First-principles data

one Ru atom on a perfect, vacancy-free 1T-HfS₂ ML sheet (freestanding)
functional: r2SCAN+rVV10
remark: this method missed its lab check
E_ads at the most favorable site, referenced to the isolated atom, positive for binding: 4.53 eV
energy at the penetration transition state, referenced to the free atom: -1.91 eV
E_f at the lowest-energy site (μ_Ru = bulk Ru): 2.14 eV
transition-state energy for passing through the sheet, relative to bulk Ru: 4.76 eV

single V atom on freestanding 1T-ZrS₂ monolayer with one S vacancy in the top S layer
functional: RPBE on r2SCAN+rVV10 geometries
remark: the same calculation in r2SCAN+rVV10 missed its lab check
E_ads at the most favorable site, referenced to the isolated atom, positive for binding: 3.84 eV
energy at the penetration transition state, referenced to the free atom: -1.50 eV
most favourable site energy, adatom on the perfect sheet taken as zero: -0.17 eV
energy relative to an adatom on the pristine sheet at the transition state for passing through: 2.17 eV

copper (Cu) (#225), H-N interstitial pair, separated by 3.57 Å, 1 host atom adjacent to both, 6 Cu around H, 6 Cu around N, 108-site supercell
functional: RPBE on rescaled r2SCAN geometries
remark: not checked against measurements
binding energy (positive for attraction): -0.009 eV

Mn single atom + V_S(top) + V_S(bottom), same column, in free-standing 1H-WS₂ monolayer
functional: HSE06+rVV10 on r2SCAN+rVV10 geometries
remark: the same calculation in r2SCAN+rVV10 missed its lab check
E_ads at the most favorable site, referenced to the isolated atom, positive for binding: 2.52 eV
energy at the penetration transition state, referenced to the free atom: 2.33 eV
most favourable site energy, adatom on the perfect sheet taken as zero: -2.19 eV
energy relative to an adatom on the pristine sheet at the transition state for passing through: 2.66 eV

aluminum (Al) (#225), F-N complex (off-center substitutional F at the Al site, interstitial N), separated by 2.74 Å, 1 host atom adjacent to both, 3 Al around F, 4 Al around N, 108-site supercell
functional: r2SCAN meta-GGA
remark: not checked against measurements; may include binding to the vacancy beside F; the interaction reaches far, so further shells and periodic images may matter
binding energy (positive for attraction): 0.350 eV

single Ag atom on freestanding monolayer 1H-MoSe₂ with one Mo and its six coordinating Se atoms removed
functional: RPBE on r2SCAN+rVV10 geometries
remark: the same calculation in r2SCAN+rVV10 missed its lab check; the empty opening is metastable
E_ads at the most favorable site, referenced to the isolated atom, positive for binding: 3.30 eV
most favourable site energy, adatom on the perfect sheet taken as zero: -3.14 eV

one Li atom on free-standing monolayer 1H-WSe2 with two neighbouring empty Se columns
functional: RPBE on r2SCAN+rVV10 geometries
remark: the same calculation in r2SCAN+rVV10 missed its lab check
E_ads at the most favorable site, referenced to the isolated atom, positive for binding: 1.95 eV
energy at the penetration transition state, referenced to the free atom: -0.64 eV
most favourable site energy, adatom on the perfect sheet taken as zero: -1.26 eV
energy relative to an adatom on the pristine sheet at the transition state for passing through: 0.04 eV

one aluminum atom on an unsupported, defect-free monolayer of GaS
functional: r2SCAN+rVV10
remark: this method missed its lab check
E_ads at the most favorable site, referenced to the isolated atom, positive for binding: 0.80 eV
energy at the penetration transition state, referenced to the free atom: 0.42 eV
E_f at the lowest-energy site (μ_Al = bulk Al): 2.93 eV
transition-state energy for passing through the sheet, relative to bulk Al: 4.15 eV

lone tin adatom on suspended monolayer graphene with a subnanometre one-ring pore (six C atoms removed) whose 6 edge atoms are each capped by one hydrogen atom
functional: r2SCAN+rVV10
remark: this method missed its lab check
E_ads at the most favorable site, referenced to the isolated atom, positive for binding: 1.29 eV
energy at the penetration transition state, referenced to the free atom: 0.44 eV
E_f at the lowest-energy site (μ_Sn = bulk Sn): 2.10 eV
transition-state energy for passing through the sheet, relative to bulk Sn: 3.83 eV
most favourable site energy, adatom on the perfect sheet taken as zero: -0.83 eV
energy relative to an adatom on the pristine sheet at the transition state for passing through: 0.90 eV

one Zn atom on free-standing monolayer 1H-TaS2 with one S vacancy in the upper face
functional: RPBE on rev-vdW-DF2 geometries
remark: the same calculation in r2SCAN+rVV10 missed its lab check
E_ads at the most favorable site, referenced to the isolated atom, positive for binding: 0.60 eV
energy at the penetration transition state, referenced to the free atom: 3.10 eV
most favourable site energy, adatom on the perfect sheet taken as zero: -0.35 eV
energy relative to an adatom on the pristine sheet at the transition state for passing through: 3.36 eV

Zr (single atom) / free-standing 1L h-BN with one V_B
functional: RPBE on r2SCAN+rVV10 geometries
remark: the same calculation in r2SCAN+rVV10 missed its lab check
E_ads at the most favorable site, referenced to the isolated atom, positive for binding: 11.41 eV
energy at the penetration transition state, referenced to the free atom: -9.25 eV
most favourable site energy, adatom on the perfect sheet taken as zero: -10.95 eV
energy relative to an adatom on the pristine sheet at the transition state for passing through: -8.79 eV

single Nb atom on freestanding 1T-HfSe₂ monolayer with one Se vacancy in the top Se layer
functional: RPBE on r2SCAN+rVV10 geometries
remark: the same calculation in r2SCAN+rVV10 missed its lab check
E_ads at the most favorable site, referenced to the isolated atom, positive for binding: 4.37 eV

Zn adatom on free-standing graphene with a hexavacancy (one six-membered ring missing) whose 6 rim atoms are replaced by O
functional: r2SCAN+rVV10
remark: this method missed its lab check
E_ads at the most favorable site, referenced to the isolated atom, positive for binding: 0.16 eV
energy at the penetration transition state, referenced to the free atom: 0.29 eV
E_f at the lowest-energy site (μ_Zn = bulk Zn): 1.52 eV
transition-state energy for passing through the sheet, relative to bulk Zn: 1.97 eV
most favourable site energy, adatom on the perfect sheet taken as zero: -0.02 eV
energy relative to an adatom on the pristine sheet at the transition state for passing through: 0.43 eV

isolated Ta atom on defective free-standing ML GaSe (one V_Se, upper face)
functional: rev-vdW-DF2 on r2SCAN+rVV10 geometries
remark: the same calculation in r2SCAN+rVV10 missed its lab check; the atom pulls one of the sheet's from its place
E_ads at the most favorable site, referenced to the isolated atom, positive for binding: 6.58 eV
energy at the penetration transition state, referenced to the free atom: -4.57 eV
most favourable site energy, adatom on the perfect sheet taken as zero: -5.15 eV
energy relative to an adatom on the pristine sheet at the transition state for passing through: -3.14 eV

one In atom on free-standing monolayer h-BN with a four-atom hole (one N and its three neighbours) whose 6 rim atoms are replaced by O
functional: HSE06+rVV10 on r2SCAN+rVV10 geometries
remark: the same calculation in r2SCAN+rVV10 missed its lab check
E_ads at the most favorable site, referenced to the isolated atom, positive for binding: 0.43 eV
energy at the penetration transition state, referenced to the free atom: 0.46 eV
most favourable site energy, adatom on the perfect sheet taken as zero: -0.13 eV
energy relative to an adatom on the pristine sheet at the transition state for passing through: 0.77 eV

Cr single atom + V_Te(top) + V_Te(bottom), same column, in free-standing 1H-MoTe₂ monolayer
functional: r2SCAN+rVV10
remark: this method missed its lab check
E_ads at the most favorable site, referenced to the isolated atom, positive for binding: 2.52 eV
energy at the penetration transition state, referenced to the free atom: -1.67 eV
E_f at the lowest-energy site (μ_Cr = bulk Cr): 1.23 eV
transition-state energy for passing through the sheet, relative to bulk Cr: 2.08 eV
most favourable site energy, adatom on the perfect sheet taken as zero: -1.39 eV
energy relative to an adatom on the pristine sheet at the transition state for passing through: -0.54 eV

one Sn atom on free-standing monolayer 1H-MoSe2 with one Mo vacancy
functional: HSE06+rVV10 on r2SCAN+rVV10 geometries
remark: the same calculation in r2SCAN+rVV10 missed its lab check
E_ads at the most favorable site, referenced to the isolated atom, positive for binding: 5.99 eV
energy at the penetration transition state, referenced to the free atom: -3.72 eV
most favourable site energy, adatom on the perfect sheet taken as zero: -4.87 eV
energy relative to an adatom on the pristine sheet at the transition state for passing through: -2.61 eV

single Cu adatom on freestanding single-layer h-BN with an N-centred tetravacancy (central N and its three neighbours removed)
functional: RPBE on r2SCAN+rVV10 geometries
remark: the same calculation in r2SCAN+rVV10 missed its lab check
E_ads at the most favorable site, referenced to the isolated atom, positive for binding: 3.58 eV
most favourable site energy, adatom on the perfect sheet taken as zero: -3.70 eV

single Pt atom on free-standing monolayer 1H-MoS₂ with a single Mo vacancy
functional: rev-vdW-DF2 on r2SCAN+rVV10 geometries
remark: the same calculation in r2SCAN+rVV10 missed its lab check
E_ads at the most favorable site, referenced to the isolated atom, positive for binding: 8.16 eV
energy at the penetration transition state, referenced to the free atom: -7.50 eV
most favourable site energy, adatom on the perfect sheet taken as zero: -5.08 eV
energy relative to an adatom on the pristine sheet at the transition state for passing through: -4.41 eV

single Pb adatom on freestanding single-layer h-BN with an B-centred tetravacancy (central B and its three neighbours removed)
functional: RPBE on r2SCAN+rVV10 geometries
remark: the same calculation in r2SCAN+rVV10 missed its lab check
E_ads at the most favorable site, referenced to the isolated atom, positive for binding: 0.46 eV
most favourable site energy, adatom on the perfect sheet taken as zero: -0.44 eV

iridium (Ir) (#225), C-N interstitial pair, 108-atom host supercell
functional: PBEsol on rescaled r2SCAN geometries
remark: not checked against measurements; may not be converged with the cell's size
Eb of the most stable configuration found (Eb > 0 for attraction): 0.049 eV

isolated Ta atom on substrate-free 1H-WSe₂ single layer with two side-by-side through-thickness Se divacancies
functional: r2SCAN+rVV10
remark: this method missed its lab check
E_ads at the most favorable site, referenced to the isolated atom, positive for binding: 7.20 eV
energy at the penetration transition state, referenced to the free atom: -5.91 eV
E_f at the lowest-energy site (μ_Ta = bulk Ta): 1.11 eV
transition-state energy for passing through the sheet, relative to bulk Ta: 2.39 eV
most favourable site energy, adatom on the perfect sheet taken as zero: -5.21 eV
energy relative to an adatom on the pristine sheet at the transition state for passing through: -3.92 eV

lone manganese (Mn) atom on free-standing monolayer h-BN with a six-atom vacancy cluster forming one ring
functional: HSE06+rVV10 on r2SCAN+rVV10 geometries
remark: the same calculation in r2SCAN+rVV10 missed its lab check
E_ads at the most favorable site, referenced to the isolated atom, positive for binding: 4.62 eV
most favourable site energy, adatom on the perfect sheet taken as zero: -4.44 eV

molybdenum (Mo) (#229), pair of substitutional titanium (replacing molybdenum) and interstitial carbon atoms, 108-atom host supercell
functional: RPBE on rescaled r2SCAN geometries
remark: not checked against measurements; the interaction reaches far, so further shells and periodic images may matter
Eb of the most stable configuration found (Eb > 0 for attraction): 0.222 eV

one Al atom on suspended single-layer 1H-WS₂ with one O substituting for S on the upper side
functional: HSE06+rVV10 on r2SCAN+rVV10 geometries
remark: the same calculation in r2SCAN+rVV10 missed its lab check
E_ads at the most favorable site, referenced to the isolated atom, positive for binding: 1.82 eV
energy at the penetration transition state, referenced to the free atom: 2.98 eV
most favourable site energy, adatom on the perfect sheet taken as zero: -0.66 eV
energy relative to an adatom on the pristine sheet at the transition state for passing through: 4.14 eV

one cadmium atom on free-standing graphene with a double vacancy whose 4 edge atoms are replaced by nitrogen
functional: r2SCAN+rVV10
remark: this method missed its lab check
E_ads at the most favorable site, referenced to the isolated atom, positive for binding: 2.09 eV
energy at the penetration transition state, referenced to the free atom: -1.37 eV
E_f at the lowest-energy site (μ_Cd = bulk Cd): -0.77 eV
transition-state energy for passing through the sheet, relative to bulk Cd: -0.04 eV
most favourable site energy, adatom on the perfect sheet taken as zero: -1.92 eV
energy relative to an adatom on the pristine sheet at the transition state for passing through: -1.20 eV

free-standing monolayer 1H-MoS₂ with a 21.8°, S-S-bonded 5-7 tilt boundary and one adsorbed Ir atom
functional: RPBE on r2SCAN+rVV10 geometries
remark: the same calculation in r2SCAN+rVV10 missed its lab check
E_ads at the most favorable site, referenced to the isolated atom, positive for binding: 6.42 eV
most favourable site energy, adatom on the perfect sheet taken as zero: -3.97 eV

one Re atom on a perfect, vacancy-free 1T-HfSe₂ ML sheet (freestanding)
functional: HSE06+rVV10 on r2SCAN+rVV10 geometries
remark: the same calculation in r2SCAN+rVV10 missed its lab check; may not be converged; a second code binds it more weakly
E_ads at the most favorable site, referenced to the isolated atom, positive for binding: 3.38 eV
energy at the penetration transition state, referenced to the free atom: -1.99 eV

single Zr atom on freestanding monolayer 1H-MoS₂ with one Mo and its six coordinating S atoms removed
functional: RPBE on r2SCAN+rVV10 geometries
remark: the same calculation in r2SCAN+rVV10 missed its lab check; the empty opening is metastable
E_ads at the most favorable site, referenced to the isolated atom, positive for binding: 8.31 eV
most favourable site energy, adatom on the perfect sheet taken as zero: -5.79 eV

one Ga atom on free-standing monolayer 1T-ZrS2 with one S vacancy in the upper face
functional: RPBE on r2SCAN+rVV10 geometries
remark: the same calculation in r2SCAN+rVV10 missed its lab check; a site away from the opening is lower
E_ads at the most favorable site, referenced to the isolated atom, positive for binding: 1.79 eV
most favourable site energy, adatom on the perfect sheet taken as zero: 0.28 eV

isolated Fe atom on a suspended pristine 1H-MoTe₂ monolayer
functional: RPBE on r2SCAN+rVV10 geometries
remark: the same calculation in r2SCAN+rVV10 missed its lab check
E_ads at the most favorable site, referenced to the isolated atom, positive for binding: 2.83 eV
energy at the penetration transition state, referenced to the free atom: -0.19 eV

one Sn atom on free-standing pristine monolayer 1T-PtS2
functional: RPBE on r2SCAN+rVV10 geometries
remark: the same calculation in r2SCAN+rVV10 missed its lab check; may not be converged
E_ads at the most favorable site, referenced to the isolated atom, positive for binding: 1.38 eV
energy at the penetration transition state, referenced to the free atom: 1.54 eV